With PET-OMat-S (machine-learned potential), we obtain for a (311)-oriented surface of L12 MnNi3 (space group Pm-3m) (6.3 Å film) a surface energy σ of 2.46 J/m².

With optPBE-vdW, we obtain for neutral interstitial H in BeCd3S2Te2 (space group R3m) (32-atom cell) a calculated largest energy gap near the Fermi level of 0.535 eV and a calculated gap between the highest occupied and lowest unoccupied levels of 0.000 eV.

Calculations on a (110)-oriented surface of SrZnGa2 (space group Cmcm) (8.5 Å film) with DFT (PBEsol) yield a surface energy σ of 0.82 J/m².

Calculations on a (100)-oriented surface of LaAuO3 (space group P21/m) (15.3 Å film) with BEEF-vdW yield an electron affinity (EA) of 2.79 eV.

Calculations on Ti3MoC4 (space group R-3m) with r2SCAN meta-GGA yield a DOS within ~0.4 eV of EF of 0.278 states/eV per atom.

Calculations on Ta2VFe (space group Fm-3m) with MS0 yield a DOS within ~0.2 eV of EF of 1.024 states/eV per atom and a mean Fermi velocity ⟨vF⟩ of 2.894 10⁵ m/s.

Calculations on a neutral Pb vacancy (next to 2 S and 4 Te) in Pb6STe5 (space group P-1) (24-atom cell) with HSE06 hybrid DFT yield a calculated largest energy gap near the Fermi level of 1.127 eV and a calculated gap between the highest occupied and lowest unoccupied levels of 0.000 eV.

Calculations on a neutral Nb-on-Ru antisite in Nb2MoRu (space group P4/mmm) (32-atom cell) with HSE06 hybrid DFT yield a DOS within ~0.4 eV of EF of 0.377 states/eV per atom.